Computed values

When antisite sulfur on the cadmium sublattice in Hg3CdS4 (space group Pmn2_1) is calculated with DD-RSH-CAM (remark: further charges may be stable), the (+1/0) donor level above the valence band is 0.75 eV and the donor ionization energy (+1/0) is 0.37 eV.